At the r2SCAN with HSE06 band edges level, interstitial Cd in orthorhombic NaCdAs [Pnma] (under the most favorable growth conditions for the defect) (remark: further charges may be stable) shows a formation energy with Fermi level in mid gap of 1.23 eV.